Computed values

HfSiO4 in I41/amd, interstitial Cu by r2SCAN meta-GGA → nearest-neighbour distance dNN of Cu (neighbour: O), charge +3 1.81 angstrom, nearest-neighbour distance dNN of Cu (neighbour: O), charge +2 1.86 angstrom, nearest-neighbour distance dNN of Cu (neighbour: O), charge -1 2.08 angstrom